First-principles data

the reaction SiClI2* → SiClI* + I* on Ni/Si-terminated NiSi(111)
functional: harmonic transition-state theory on r2SCAN+rVV10//rev-vdW-DF2
remark: the same calculation in rev-vdW-DF2 missed its lab check on barriers
log10 of the forward rate constant in s⁻¹ (200 °C): 12.0
log10 of the forward rate constant in s⁻¹ (300 °C): 12.1
log10 of the forward rate constant in s⁻¹ (400 °C): 12.2

amorphous Al2O3 with 7.2 OH/nm², Mo(C6H6)2 adsorbed on a full inhibitor layer of bis(dimethylamino)dimethylsilane (bound by SiMe2(NMe2)2 + H* → SiC4H12N* + C2H7N; 1.8 per nm²), less one molecule per cell,, A = 1.11 nm² per cell
functional: r2SCAN+rVV10
remark: not checked against measurements; a structure isn't fully relaxed; one patch of a glass that a learned potential made; the slab has a lower form
molecular adsorption energy (negative if bound): -1.05 eV

free pair of neutral chromium and tellurium atoms, spin-polarized (unrestricted), lowest state found
functional: scalar-relativistic CCSD(T)
remark: unlike r2SCAN's
net number of unpaired spins (1.5 Å apart): 4

attack by HF(aq) on the SiON model cluster Si(NH2)2(OH)-OSiH3 with rupture of the Si–O bond, explicit solvation by 3 further H2O, 1 mol dm⁻³ etchant, by an associative mechanism
functional: r2SCAN-D4/SMD//B3LYP-D4
remark: this method missed its lab check; probably overstates the barrier, as another protonated group would leave first
Gibbs energy barrier at 25 °C (largest rise from the reactants or any minimum reached first): 64.1 kJ/mol
log10 of the Eyring rate per bond in s⁻¹ (25 °C, 1 mol/L of etchant): 1.6

Σ39 (111) twist grain boundary in fcc Rh
functional: GGA-PBEsol
remark: the same calculation in r2SCAN missed its lab check
grain boundary energy: 0.728 J/m²

TiSi (Pnma), nitrogen trapped by the silicon vacancy, N adjacent to 5 Ti
functional: r²SCAN
shortest N-Ti distance: 1.91 Å
distance of N from the nearest ideal Si site (a vacated one): 0.80 Å

cubic BAs (F-43m), interstitial F, charge -1, no free-carrier scattering, 1e20 defects/cm³
functional: r2SCAN + T-matrix and Boltzmann transport
remark: this method missed its lab check on dopants that give free carriers
reduction of the lattice thermal conductivity at 300 K: 80 %
added thermal resistivity at 300 K: 2.8 m K/kW

amorphous indium zinc oxide with an atomic In:Zn ratio of 1:5, O atom (bonded to 1 In and 3 Zn; 3.12 Å from the defect) (the lower in coupling of 2 such) at an O vacancy (charge 0; the missing O was bonded to 3 In; nearest metals In at 1.8 Å, In at 1.9 Å, In at 2.3 Å, Zn at 3.1 Å and Zn at 3.2 Å)
functional: HSE06 on r2SCAN geometries
remark: such values missed their lab check; a learned potential made the glass
quadrupole coupling C_Q of ¹⁷O: -2.70 MHz

Si2N2O in the amorphous state, reaction Si-N + HF → Si-F + H-N of one molecule with one Si-N bond, at one 1.73 Å bond picked for a low transition state, with the attacked Si bonded to 3 O and 1 N, and the leaving N to 3 Si at angles of 116° and 123° to the bond, before the molecule comes
functional: r2SCAN+rVV10
remark: a learned potential made the glass
Bader charge of the attacked Si: 3.22 e
Bader charge of the leaving N: -2.32 e

Ir(111), with a quarter layer of O in fcc hollows (2×2), Cl atom (bonded to Ir of the surface) of reacted Si2Cl6 (split into Cl2Si (on Ir and O), Cl3OSi (with O from the slab, on Ir) and Cl (on Ir)), coverage 0.98 per nm²
functional: RPBE ΔSCF on r2SCAN+rVV10 geometries
remark: not checked against measurements; other products may be lower
core-level Cl 2p3/2 binding-energy shift (relative to Cl bonded to Si in gaseous Si2Cl6, after adding the adsorbate-free surface's work function): -3.79 eV

monoclinic ZrO2 (P21/c), O vacancy adjacent to O-site Cl, charge -2, spin 1/2, on the O site with 4 Zr at a mean 2.21 Å and the O site with 3 Zr at a mean 2.09 Å, about C1 symmetry, nucleus: Zr with 6 O at 2.06 to 2.26 Å, 3.47 Å from the atom with the most spin
functional: HSE
net spin on the atom (in its Voronoi cell): 0.111 electrons
net s spin on the atom (in its PAW sphere): 0.010 electrons
net p spin on the atom (in its PAW sphere): 0.002 electrons
net d spin on the atom (in its PAW sphere): 0.061 electrons

freestanding anatase (I41/amd) TiO2 (001) slab with 6 cation layers, biaxially strained by +2%, no adsorbates
functional: HSE06 on r2SCAN+rVV10 geometries
remark: this method missed its lab check; the k-mesh can miss a band edge
ionisation energy (from the bulk band edge, mean of both faces): 7.76 eV

gaseous NCl2Br, name: bromodichloroamine
functional: PBE0-D3(BJ)//ωB97X-D3(BJ)
vertical ionization energy: 9.97 eV

the aqueous cleavage of the Si-O bond of Si(CH3)(OH)2-OSiH3 (a cluster model of a low-k organosilicate) by H3PO4, 3 further explicit waters, etchant at 1 mol/L, associative path
functional: PBE0-D3(BJ)/SMD//B3LYP-D4
remark: this method missed its lab check; the change with temperature is unreliable
log10 of the Eyring rate per bond in s⁻¹ (80 °C, 1 mol/L of etchant): -1.0
log10 of the Eyring rate per bond in s⁻¹ (160 °C, 1 mol/L of etchant): -0.4

HfO2 in the amorphous state, reaction Hf-O + H2 → Hf-H + H-O of one molecule with one Hf-O bond, at the transition state for one representative 2.2 Å Hf–O bond, attacked Hf coordinated by 8 O, leaving O by 3 Hf at 103° and 144° to that bond
functional: r2SCAN+rVV10
remark: a learned potential made the glass; other bonds change too; the attacked bond doesn't fully break; a higher saddle may lie on the way
Bader charge of the attacked Hf: 2.64 e
Bader charge of the leaving O: -1.29 e
Bader charge of the molecule's attacking H: -0.47 e
Bader charge of the transferred H: 0.44 e

amorphous InGaZnO4 of low density (5.24 g/cm³), O atom (bonded to 2 Ga and 1 Zn; to 1 In and 2 Ga without the defect; 1.95 Å from the defect) at an O vacancy (charge +2; the missing O was bonded to 2 Ga and 1 Zn; nearest metals Zn at 1.7 Å, Ga at 2.6 Å, Ga at 2.8 Å, Ga at 3.6 Å and Ga at 3.7 Å)
functional: r²SCAN
remark: not checked against measurements; a learned potential made the glass; includes a lasting rearrangement of the glass; without the cell's charged background, about 0.2 eV higher per unit of positive charge; with the core hole its sign may differ
initial-state O 1s binding-energy shift (relative to its element's mean in the defect-free film): 0.51 eV
initial-state O 1s binding-energy shift (relative to the same atom without the defect): 0.47 eV

gaseous SiMe3(tBu)
functional: PBE0-D3(BJ)
dipole moment: 0.14 D
HOMO energy: -7.33 eV
computed HOMO-LUMO gap: 7.08 eV
zero-point energy: 609.6 kJ/mol
standard entropy at 298 K: 443 J/(mol K)
harmonic wavenumber of the strongest infrared band: 866 cm-1

α-quartz SiO2(0001) with 9.7 geminal silanols per nm², etch step (*O)2SiF(OH) + HCl(g) → (*O)SiClF(OH) + *OH (HCl breaking the Si-O back bond), 1.44 nm² cell
functional: HSE06-D3(BJ)//r2SCAN+rVV10
remark: not checked against measurements
adsorption energy before reaction (negative if bound): -0.31 eV
reaction energy (from the separated reactants to the product): 0.79 eV
reaction energy (from the separated reactants to the product, at the best site found): 0.29 eV

regular homopolar Si-Si bond near the SiO2/Si(001) interface, 0.2 Å into the amorphous SiO2 from interface 2, total charge 0, reaction: Si-Si + NH3 → Si-NH2 + H-Si
functional: RPBE
remark: one path at one site in one model; the bonds that change differ from those named; not checked against measurements
forward barrier: 2.93 eV
reverse barrier: 0.69 eV
reaction energy (final less initial state): 2.24 eV

amorphous Si3N4 with 4.3 NH2 and 4.3 NH per nm², reaction NH2* + Hhfac → hfac* + NH3 (Hhfac = hexafluoroacetylacetone (enol)), 1.16 nm² cell
functional: optB88-vdW//r2SCAN+rVV10
remark: not checked against measurements; its edge-sharing tetrahedra may be unusually reactive; one patch of a glass that a learned potential made; the slab has a lower form
reaction energy (from the separated reactants to the adsorbed products): -0.92 eV
reaction energy (from the separated reactants to the separated products): -0.79 eV
desorption energy of the gaseous product: 0.13 eV

reaction hfac* + HI* → Hhfac* + I* on Ru(0001), Hhfac: hexafluoroacetylacetone (enol), hfac: hexafluoroacetylacetonate
functional: r2SCAN+rVV10//rev-vdW-DF2
remark: not checked against measurements
reaction energy (each species adsorbed separately): -2.09 eV

one Mn atom on free-standing graphene with a single C vacancy, at 4% biaxial tension, where it lands, in a periodic sheet of 71 atoms
functional: r2SCAN+rVV10
work function (on the atom's side): 4.23 eV

polar orthorhombic (Pca21) HfO2 with Ti on 18.8% of the cation sites, stress-free, one quasi-random Hf26Ti6O64 cell, uniform polarization reversal with oxygen crossing the cation planes, through Pbcm
functional: GGA-PBEsol
remark: the same calculation in r2SCAN+rVV10 missed its lab check; real films switch at far lower fields
intrinsic coercive field from the path's steepest slope (forward): 14.9 MV/cm
intrinsic coercive field from the path's steepest slope (backward): 14.9 MV/cm

a-WO3 with 4.1 OH/nm² (W native oxide model), MoCl5 adsorbed on a full inhibitor layer of (dimethylamino)trimethylsilane (bound by SiMe3(NMe2) + H* → SiC3H9* + C2H7N; 2.7 per nm²), less one molecule per cell,, A = 1.46 nm² per cell
functional: HSE06-D3(BJ)//r2SCAN+rVV10
remark: not checked against measurements; one patch of a glass that a learned potential made
molecular adsorption energy (negative if bound): -1.00 eV